Simulation summary

When RaCs₄SbBr₃ [R3m] is calculated with r²SCAN+rVV10, the formation energy is -1.58 eV/atom.
We ran DFT (r2SCAN) on La₄N₃F₃ [Pmma] and found that its formation energy is -2.64 eV/atom.
When Co5H [P-1] is calculated with DFT (r2SCAN), the formation energy is 0.05 eV/atom.
We ran DFT (r2SCAN) on PbSe₂O₆ [P2₁/c] and found that its formation energy is -0.84 eV/atom.
We ran r²SCAN+U on CrFeCsF₇ [P2₁] and found that its formation energy is -2.92 eV/atom.
We ran DFT (r2SCAN) on CuCs₃O₃ [C2/m] and found that its formation energy is -1.13 eV/atom.
We ran r²SCAN+rVV10 on PdBa₂O₂Cl₂ [I4/mmm] and found that its formation energy is -2.35 eV/atom.
When PbCoLu [P6̄2m] (non-spin-polarized) is calculated with DFT (r2SCAN), the formation energy is -0.14 eV/atom.
We ran r²SCAN+U on RuScMn₂O₆ [R3] and found that its formation energy is -2.27 eV/atom.
We ran r²SCAN+rVV10 on CsLaS2 [P63/mmc] and found that its formation energy is -2.20 eV/atom.
When BiYTe₃ [R3m] is calculated with optB86b-vdW, the formation energy is -0.82 eV/atom.
We ran DFT (r2SCAN) on Be₂IrOs₂Zr [Cmmm] and found that its formation energy is -0.29 eV/atom.
We ran r²SCAN+rVV10 on MnGeI [P3̄m1] and found that its formation energy is -0.24 eV/atom.
We ran DFT (r2SCAN) on RuRe₃Y₂ [R3̄m] and found that its formation energy is -0.23 eV/atom.
As measured, MnO(OH) (monoclinic, P21/c) has a formation enthalpy of -577 kJ/mol (298 K). When MnO(OH) [Cc] is calculated with r²SCAN+U+rVV10, the formation energy is -1.65 eV/atom.
We ran r²SCAN+rVV10 on FeVO₄H₂ [P2₁] and found that its formation energy is -1.76 eV/atom.